crystal & system & method & remark & result \\
\hline
a-Si3N4 with coverages of 4.3 nm⁻² for F and 4.3 nm⁻² for NH & etch step (*N)3SiF + HCl(g) → (*N)2SiClF + *NH (HCl breaking the Si-N back bond), at the Si atom initially bonded to one F (1.58 Å) and three N (1.73, 1.77, 1.80 Å), 1.77 Å bond cleaved, 1.16 nm² surface cell & r2SCAN+rVV10 & not checked against measurements; one patch of a glass that a learned potential made; one site of one small amorphous model; the surface is metastable, as it has a lower form & adsorption energy before reaction (negative if bound) -0.40 eV; reaction energy (from the separated reactants to the product, at the best site found) -1.46 eV \\
O interstitial in amorphous InGaZnO4 & site with a peroxide configuration at q = 0, O–Ga = 1.88 Å and O–Zn = 2.07 Å on one O, O–Zn = 2.00 and 2.22 Å on the other & DFT (r2SCAN) & a learned potential made the glass; not checked against measurements, and a related check on crystals missed; a single hole may be bound too weakly; one site in one model; includes a lasting rearrangement of the glass & effective correlation energy U -0.43 eV \\